| compound | space group | system | method | remark | result |
|---|---|---|---|---|---|
| Re2Al | I4/mmm | 0.2 at.% excess Al | RPBE + dilute-defect thermodynamics | the same calculation in r2SCAN missed its lab check on diffusion in compounds | effective activation energy at 300 °C of diffusion by the Al vacancy, formation plus migration (in the basal plane) 6.47 eV; effective activation energy at 300 °C of diffusion by the Al antisite-vacancy pair, formation plus migration (in the basal plane) 3.27 eV; effective activation energy at 300 °C of diffusion by the Re antisite-vacancy pair, formation plus migration (in the basal plane) 9.07 eV |
| bare (110) face of tungsten | - | reaction HfCp(NMe2)3 → Hf(C5H5)(NMe2)2* + NMe2* (HfCp(NMe2)3 = (cyclopentadienyl)tris(dimethylamido)hafnium) at a full inhibitor layer of pyridine (bound by pyridine → C5H4N* + ½ H2; 4.7 per nm²), lateral cell area 1.48 nm², under 10 Pa of gas | transition-state theory on rev-vdW-DF2//r2SCAN+rVV10 | not checked against measurements; from a constrained structure, not a true saddle; the final products' energy is unknown; with estimated vibrations | log10 of the net rate per site in s⁻¹, ignoring competing reactions (150 °C) -67.0; log10 of the net rate per site in s⁻¹, ignoring competing reactions (250 °C) -55.6; log10 of the net rate per site in s⁻¹, ignoring competing reactions (350 °C) -47.8 |
| the reaction AlH(CH3)2F* → Al(CH3)2F* + H* on Al-terminated RuAl(100) precovered with 13.0 F per nm² | - | 1.07 nm² cell | rev-vdW-DF2 | this method missed its lab check on clean surfaces' barriers; the surface itself rearranges; the layer rearranges into a higher form than its reference, and a lower one may exist; no saddle, and the path may rise further | energy of the proposed path's top above the adsorbed reactant 0.64 eV |
| fluorinated monoclinic HfO2(-111), with 18.3 F per nm² | - | surface Hf atom (bonded to 3 O and 4 F, and to O of the adsorbate; 2.1 Å below the adsorbate-free surface's top heavy atom) beside intact adsorbed MeOH, coverage 0.76 per nm² | r2SCAN on r2SCAN+rVV10 geometries | the surface is metastable, as it has a lower form; a bond of the surface opens | Bader charge of Hf (ground state) 2.73 e; Bader charge of Hf (with the core hole, counting its charge) 2.90 e |
| glassy InGaZnO4 | - | In atom (with a share of the trapped electrons; neighbours O at 2.09, 2.12 and 2.19 Å; nearest metal Zn at 2.65 Å; 1.49 Å from the defect) at an O vacancy (charge 0; the missing O was bonded to 1 In and 3 Zn; nearest metals In at 1.5 Å, Zn at 2.0 Å, Zn at 2.1 Å, Zn at 2.2 Å and Ga at 3.9 Å) | r2SCAN ΔSCF | not checked against measurements; a learned potential made the glass | core-level In 3d binding-energy shift (relative to its element's mean in the defect-free film) -0.27 eV |
| beta-Si3N4 | P63/m | P on N's site, on the N site with 3 Si neighbours at a mean 1.74 Å, net spin 1 μB at charge -1 and 0 μB at charge -2, in a metastable form at charge -2 | DD-r2SCAN | one charge is never the lowest (negative U); such values missed their lab check | vertical photoionization energy (electron release from charge -2) 3.06 eV; vertical emission energy if radiative (hole capture at charge -2) 3.89 eV |
| one adsorbed Rh atom at a B-type step (triangular microfacet) of Rh(111) with an alternating Rh–In step edge | - | - | PBEsol | the same calculation in r2SCAN+rVV10 missed its lab check on metal adatoms; the adatom is metastable, as it's lower once it enters or rearranges the surface; the added element's arrangement is assumed | adsorption energy at the step's foot, from the free atom (negative if bound) -5.893 eV |
| bare (010) surface of NiSi (space group Pnma, b < a and b < c) | - | Cl atom (in Cl2P; bonded to P, and to Ni of the surface) of reacted PCl3 (split into Cl2P (on Ni and Si) and Cl (on Si)), adsorption density 0.89 nm⁻² | r2SCAN on r2SCAN+rVV10 geometries | the thin slab distorts; the surface is metastable, as it has a lower form; other products may be lower | Bader charge of Cl (ground state) -0.50 e; Bader charge of Cl (with the core hole, counting its charge) 0.00 e; adsorbate's gain of Bader electrons with the core hole (which overstates the charge transfer) 0.74 |
| gaseous W(C6H6)(CO)2 | - | name: (benzene)dicarbonyltungsten | ωB97M-V//ωB97X-D3(BJ) | - | ground-state spin multiplicity 1 |
| tBuCOOH adsorbed on Mo(110), with half a layer of O in threefold hollows (2×1) | - | intact molecule, surface coverage 0.89 nm^-2 | r2SCAN+rVV10 | - | shortest bond from adsorbate O to surface Mo 2.22 Å; shortest hydrogen bond (O-H···O, from the adsorbate's H to the acceptor) 1.45 Å; largest change in O-H bond length on adsorption 0.073 Å; largest change in C-O bond length on adsorption -0.071 Å; largest change in C-C bond length on adsorption -0.012 Å |
| zincblende BP | - | Ni in an interstitial position | DD-RSH-CAM | a lower state may be missing; this method missed its lab check on levels | zero phonon line (hole capture at charge 0) 1.10 eV; relaxation energy (hole capture at charge 0) 0.12 eV; mean phonon energy (hole capture at charge 0) 66 meV; lower bound on the Huang Rhys factor (hole capture at charge 0) 1.8; classical barrier to nonradiative capture (hole capture at charge 0) 1.98 eV; emission peak if radiative (hole capture at charge 0) 0.98 eV |
| gas-phase reaction TaCl4(dmae) → TaCl4 + dmae | - | dmae: 2-dimethylaminoethoxo | ωB97M(2)//PBE0-D3(BJ) | not checked against measurements | bond dissociation enthalpy at 298 K 489.9 kJ/mol |
| (101) face of alpha-cristobalite SiO2 carrying 4.9 hydroxyls per square nanometre as single silanols | - | surface O atom (bonded to Si, and to Sn of the adsorbate; 0.4 Å below the adsorbate-free surface's top heavy atom) beside the adsorbed product of the step O-Sn(NMe2)3* + NH3 → O-Sn(NH2)(NMe2)2* + HNMe2 (earlier: Sn(NMe2)4 binds at O-H and loses NMe2 as HNMe2), adsorption density 0.61 nm⁻² | r2SCAN+rVV10 | the product may have lower forms | bond length O-Si 1.59 Å; bond length O-Sn (to the adsorbate) 1.96 Å |
| gaseous RhBr4 | - | name: rhodium tetrabromide | binary-encounter-Bethe (BEB) theory on Hartree-Fock orbitals with an ωB97M-V threshold | not checked against measurements; its ionization threshold is unsure; Hartree-Fock's electronic state may differ from DFT's | peak total electron-impact ionization cross section 18.7 Å²; electron energy at the peak of the ionization cross section 68 eV |
| monoclinic Ga2O3 | - | Ga-site Cr, Wyckoff position 4i, 6-fold coordinated by O, average bond length 2.00 Å | DD-RSH-CAM | - | distance from the Cr atom to its nearest neighbour, O (charge +3) 1.78 Å; displacement of the Cr atom from the lattice site (charge +3) 0.13 Å; distance from the Cr atom to its nearest neighbour, O (charge +2) 1.94 Å; displacement of the Cr atom from the lattice site (charge +2) 0.10 Å; distance from the Cr atom to its nearest neighbour, O (charge +1) 1.83 Å; displacement of the Cr atom from the lattice site (charge +1) 0.02 Å |
| thermal atomic layer deposition of ruthenium on Ru(10-15) with Ru(C6H6)(CHD) as precursor and HCOOH as co-reactant | - | doses: 10 Pa for 2 s then 100 Pa for 10 s, with 5 s purges, chd: 1,3-cyclohexadiene | a mean-field microkinetic model on r2SCAN+rVV10//rev-vdW-DF2 (worse than guessing on published processes) | this model missed its lab check; every site acts as a step edge in the model; the precursor already loosens a ligand as it lands; the model has no sink for the precursor's carbon, so any that stays limits growth; near this end, a gap in growth may be false, as a full layer can jam in the model | lowest temperature of the ALD window (scanned from 50 to 400 °C) 325 °C |
| initially clean α-Al2O3(0001) surface after adsorption of 7.3 HCl molecules per nm² | - | in-plane supercell area: 1.37 nm2 | r2SCAN+rVV10 | a rebuilt layer, which a real surface needn't reach; from a provisional projection | mean Cl-Al ICOHP (added Cl bonded to 1 Al) -7.67 eV; mean Cl-Al bond order ICOBI (added Cl bonded to 1 Al) 0.92 |
| gaseous AgBr | - | - | PBE0-D3(BJ) | - | dipole moment 5.42 D; HOMO energy -7.22 eV; computed HOMO-LUMO gap 4.10 eV; zero-point energy 1.4 kJ/mol; standard entropy at 298 K 257 J/(mol K); harmonic wavenumber of the strongest infrared band 242 cm-1 |
| reaction H2O* + O* → 2 OH* on Sc/Si-terminated ScSi(010) (axes c < a < b) | - | - | harmonic transition-state theory on rev-vdW-DF2 | this method missed its lab check on barriers | log10 of the backward rate constant in s⁻¹ (300 °C, per site at unit coverages) 3.4 |
| amorphous In-Ga mixed oxide with a molar In-to-Ga ratio of 1:2 | - | O atom (bonded to 1 In and 2 Ga at 1.81 to 2.21 Å), sample 2, generated by quenching, no defect introduced | HSE06 on r2SCAN geometries | such values missed their lab check; a learned potential made the glass; the sign means little, as η is near 1 | quadrupole coupling C_Q of ¹⁷O -4.78 MHz |
| gaseous Mo(CO)4(SMe2)⁺ | - | cation of: tetracarbonyl(dimethyl sulfide)molybdenum | ωB97M-V//ωB97X-D3(BJ) | - | ground-state spin multiplicity 2 |
| gas-phase dissociative ionization e⁻ + InMe2(AsH3) → InMe2 + AsH3⁺ + 2 e⁻ | - | - | r2SCAN-D4//ωB97X-D3(BJ) | not checked against measurements | thermochemical threshold energy at 0 K 9.92 eV |
| the reaction CH2CHCHC* → CHCHCHC* + H* on Si-terminated hexagonal MoSi2(10-11) | - | - | harmonic transition-state theory on optB88-vdW//rev-vdW-DF2 | the same calculation in rev-vdW-DF2 missed its lab check on barriers; the barrier may be too low, as DFT didn't follow the whole path | log10 of the forward rate constant in s⁻¹ (200 °C) 4.6; log10 of the forward rate constant in s⁻¹ (300 °C) 6.1; log10 of the forward rate constant in s⁻¹ (400 °C) 7.1; log10 of the backward rate constant in s⁻¹ (300 °C, per site at unit coverages) 4.4 |
| gas-phase reaction Zr(NEtMe)(OMe)3 → Zr(OMe)3 + NEtMe | - | - | a collision-limit estimate on PBE0-D3(BJ) | not checked against measurements | log10 of an upper bound on the high-pressure rate constant in s⁻¹ (200 °C) -17.0; log10 of an upper bound on the high-pressure rate constant in s⁻¹ (300 °C) -10.4; log10 of an upper bound on the high-pressure rate constant in s⁻¹ (400 °C) -5.8 |